DFT results

Crystal & Space group & Theory & Result \\
\hline
tetragonal FeRh$_4$ZnAl$_2$ & P4/mmm, tetragonal & r²SCAN & ħω_p 4.47 eV; rms electron group velocity at E$_F$ 8.15 ×10⁵ m/s; resistivity–mean free path product (ρλ) 21.7 ×10⁻¹⁶ Ω m²; smallest principal plasma frequency 4.23 eV; highest plasma frequency ω$_p$ in any direction 4.58 eV; ρλ product along the best axis 20.2 ×10⁻¹⁶ Ω m² \\
orthorhombic ZrAu$_2$Zn & Pmmn, orthorhombic & r²SCAN & ħω_p 5.12 eV; rms electron group velocity at E$_F$ 6.85 ×10⁵ m/s; resistivity–mean free path product (ρλ) 13.4 ×10⁻¹⁶ Ω m²; smallest principal plasma frequency 4.88 eV; highest plasma frequency ω$_p$ in any direction 5.29 eV; ρλ product along the best axis 13.0 ×10⁻¹⁶ Ω m² \\
rhombohedral CrZr$_3$S$_8$ & R$\bar{3}$m, rhombohedral & r2SCAN+rVV10 & ħω_p 1.70 eV; rms electron group velocity at E$_F$ 2.07 ×10⁵ m/s; resistivity–mean free path product (ρλ) 37.9 ×10⁻¹⁶ Ω m²; smallest principal plasma frequency 1.16 eV; highest plasma frequency ω$_p$ in any direction 1.91 eV; ρλ product along the best axis 30.6 ×10⁻¹⁶ Ω m² \\
hexagonal V$_2$Rh$_3$Pt$_3$ & P$\bar{6}$m2, hexagonal & r²SCAN & ħω_p 3.63 eV; rms electron group velocity at E$_F$ 2.89 ×10⁵ m/s; resistivity–mean free path product (ρλ) 11.7 ×10⁻¹⁶ Ω m²; smallest principal plasma frequency 3.52 eV; highest plasma frequency ω$_p$ in any direction 3.85 eV; ρλ product along the best axis 9.91 ×10⁻¹⁶ Ω m² \\
monoclinic Ca$_6$Zn$_2$O & P2$_1$/c, monoclinic & r²SCAN & ħω_p 2.46 eV; rms electron group velocity at E$_F$ 3.13 ×10⁵ m/s; resistivity–mean free path product (ρλ) 28.1 ×10⁻¹⁶ Ω m²; smallest principal plasma frequency 2.11 eV; highest plasma frequency ω$_p$ in any direction 2.68 eV; ρλ product along the best axis 24.2 ×10⁻¹⁶ Ω m² \\
tetragonal HoCoC & P4$_2$/mmc, tetragonal & r²SCAN & ħω_p 0.96 eV; rms electron group velocity at E$_F$ 1.51 ×10⁵ m/s; resistivity–mean free path product (ρλ) 85.5 ×10⁻¹⁶ Ω m²; smallest principal plasma frequency 0.84 eV; highest plasma frequency ω$_p$ in any direction 1.01 eV; ρλ product along the best axis 80.5 ×10⁻¹⁶ Ω m² \\
rhombohedral Mg$_3$MnNi$_8$ & R3m, rhombohedral & r²SCAN & ħω_p 4.09 eV; rms electron group velocity at E$_F$ 3.25 ×10⁵ m/s; resistivity–mean free path product (ρλ) 12.3 ×10⁻¹⁶ Ω m²; smallest principal plasma frequency 3.91 eV; highest plasma frequency ω$_p$ in any direction 4.18 eV; ρλ product along the best axis 11.7 ×10⁻¹⁶ Ω m² \\
hexagonal Y$_3$Pd$_2$PtSn$_3$ & P$\bar{6}$2m, hexagonal & r²SCAN & ħω_p 2.77 eV; rms electron group velocity at E$_F$ 4.42 ×10⁵ m/s; resistivity–mean free path product (ρλ) 29.3 ×10⁻¹⁶ Ω m²; smallest principal plasma frequency 2.22 eV; highest plasma frequency ω$_p$ in any direction 3.64 eV; ρλ product along the best axis 16.6 ×10⁻¹⁶ Ω m² \\
orthorhombic CoTaTe$_4$ & Pmn2$_1$, orthorhombic & r2SCAN+rVV10 & ħω_p 0.97 eV; rms electron group velocity at E$_F$ 2.58 ×10⁵ m/s; resistivity–mean free path product (ρλ) 150 ×10⁻¹⁶ Ω m²; smallest principal plasma frequency 0.67 eV; highest plasma frequency ω$_p$ in any direction 1.29 eV; ρλ product along the best axis 84.4 ×10⁻¹⁶ Ω m² \\
CeRh2P2 & P4/nmm & r²SCAN & ħω_p 2.13 eV; rms electron group velocity at E$_F$ 2.22 ×10⁵ m/s; resistivity–mean free path product (ρλ) 27.6 ×10⁻¹⁶ Ω m²; smallest principal plasma frequency 2.06 eV; highest plasma frequency ω$_p$ in any direction 2.26 eV; ρλ product along the best axis 24.4 ×10⁻¹⁶ Ω m² \\
hexagonal Zr$_2$CrB$_6$ & P6/mmm, hexagonal & r²SCAN & ħω_p 3.19 eV; rms electron group velocity at E$_F$ 5.12 ×10⁵ m/s; resistivity–mean free path product (ρλ) 26.5 ×10⁻¹⁶ Ω m²; smallest principal plasma frequency 3.16 eV; highest plasma frequency ω$_p$ in any direction 3.26 eV; ρλ product along the best axis 24.3 ×10⁻¹⁶ Ω m² \\
orthorhombic Y$_6$GeS$_4$ & Cmcm, orthorhombic & r²SCAN & ħω_p 2.22 eV; rms electron group velocity at E$_F$ 3.26 ×10⁵ m/s; resistivity–mean free path product (ρλ) 36.5 ×10⁻¹⁶ Ω m²; smallest principal plasma frequency 1.73 eV; highest plasma frequency ω$_p$ in any direction 2.53 eV; ρλ product along the best axis 29.6 ×10⁻¹⁶ Ω m² \\
SrIn4Ga & Cmcm & r²SCAN & ħω_p 4.64 eV; rms electron group velocity at E$_F$ 7.29 ×10⁵ m/s; resistivity–mean free path product (ρλ) 17.9 ×10⁻¹⁶ Ω m²; smallest principal plasma frequency 4.00 eV; highest plasma frequency ω$_p$ in any direction 5.30 eV; ρλ product along the best axis 13.8 ×10⁻¹⁶ Ω m² \\
monoclinic Ca$_2$FeGe$_2$ & C2/m, monoclinic & r²SCAN & ħω_p 0.68 eV; rms electron group velocity at E$_F$ 1.63 ×10⁵ m/s; resistivity–mean free path product (ρλ) 184 ×10⁻¹⁶ Ω m²; smallest principal plasma frequency 0.56 eV; highest plasma frequency ω$_p$ in any direction 0.78 eV; ρλ product along the best axis 136 ×10⁻¹⁶ Ω m² \\
tetragonal La$_3$In$_2$ & P4/mbm, tetragonal & r²SCAN & ħω_p 2.49 eV; rms electron group velocity at E$_F$ 2.84 ×10⁵ m/s; resistivity–mean free path product (ρλ) 25.2 ×10⁻¹⁶ Ω m²; smallest principal plasma frequency 2.34 eV; highest plasma frequency ω$_p$ in any direction 2.57 eV; ρλ product along the best axis 23.4 ×10⁻¹⁶ Ω m² \\
orthorhombic Pu$_2$ZnSi$_3$ & Fmmm, orthorhombic & r²SCAN & ħω_p 1.53 eV; rms electron group velocity at E$_F$ 1.49 ×10⁵ m/s; resistivity–mean free path product (ρλ) 35.7 ×10⁻¹⁶ Ω m²; smallest principal plasma frequency 1.30 eV; highest plasma frequency ω$_p$ in any direction 1.78 eV; ρλ product along the best axis 27.7 ×10⁻¹⁶ Ω m² \\
hexagonal TiVNi$_6$ & P$\bar{6}$m2, hexagonal & r²SCAN & ħω_p 2.52 eV; rms electron group velocity at E$_F$ 2.35 ×10⁵ m/s; resistivity–mean free path product (ρλ) 23.6 ×10⁻¹⁶ Ω m²; smallest principal plasma frequency 2.50 eV; highest plasma frequency ω$_p$ in any direction 2.56 eV; ρλ product along the best axis 18.8 ×10⁻¹⁶ Ω m² \\
orthorhombic YMnAl$_3$ & Pnma, orthorhombic & r²SCAN & ħω_p 3.00 eV; rms electron group velocity at E$_F$ 3.85 ×10⁵ m/s; resistivity–mean free path product (ρλ) 23.3 ×10⁻¹⁶ Ω m²; smallest principal plasma frequency 1.97 eV; highest plasma frequency ω$_p$ in any direction 3.86 eV; ρλ product along the best axis 15.3 ×10⁻¹⁶ Ω m² \\
tetragonal BaIrAgGe & P4/nmm, tetragonal & r²SCAN & ħω_p 3.50 eV; rms electron group velocity at E$_F$ 5.16 ×10⁵ m/s; resistivity–mean free path product (ρλ) 23.5 ×10⁻¹⁶ Ω m²; smallest principal plasma frequency 2.37 eV; highest plasma frequency ω$_p$ in any direction 3.94 eV; ρλ product along the best axis 20.0 ×10⁻¹⁶ Ω m² \\
cubic ScPdAuGa & F$\bar{4}$3m, cubic & r²SCAN & ħω_p 5.82 eV; rms electron group velocity at E$_F$ 6.82 ×10⁵ m/s; resistivity–mean free path product (ρλ) 10.3 ×10⁻¹⁶ Ω m² \\
tetragonal Ca$_4$LaGa$_5$ & P4/mmm, tetragonal & r²SCAN & ħω_p 5.03 eV; rms electron group velocity at E$_F$ 7.05 ×10⁵ m/s; resistivity–mean free path product (ρλ) 14.5 ×10⁻¹⁶ Ω m²; smallest principal plasma frequency 4.51 eV; highest plasma frequency ω$_p$ in any direction 5.27 eV; ρλ product along the best axis 13.4 ×10⁻¹⁶ Ω m² \\
VFe4Ni3 & Immm & r²SCAN & ħω_p 4.11 eV; rms electron group velocity at E$_F$ 4.01 ×10⁵ m/s; resistivity–mean free path product (ρλ) 13.3 ×10⁻¹⁶ Ω m²; smallest principal plasma frequency 3.00 eV; highest plasma frequency ω$_p$ in any direction 4.59 eV; ρλ product along the best axis 10.2 ×10⁻¹⁶ Ω m² \\
orthorhombic ZrTiPd & Amm2, orthorhombic & r²SCAN & ħω_p 1.82 eV; rms electron group velocity at E$_F$ 1.42 ×10⁵ m/s; resistivity–mean free path product (ρλ) 23.0 ×10⁻¹⁶ Ω m²; smallest principal plasma frequency 1.55 eV; highest plasma frequency ω$_p$ in any direction 1.98 eV; ρλ product along the best axis 20.2 ×10⁻¹⁶ Ω m² \\
monoclinic Pt$_2$Ga$_5$ & C2/c, monoclinic & r²SCAN & ħω_p 3.45 eV; rms electron group velocity at E$_F$ 6.41 ×10⁵ m/s; resistivity–mean free path product (ρλ) 28.7 ×10⁻¹⁶ Ω m²; smallest principal plasma frequency 3.10 eV; highest plasma frequency ω$_p$ in any direction 4.02 eV; ρλ product along the best axis 24.1 ×10⁻¹⁶ Ω m² \\